When monoclinic MgZn2Si3N6 (Cm) is calculated with r²SCAN+rVV10, the energy of mixing from ZnSiN2 and MgSiN2 in the R3m structure is -7.585 meV/atom.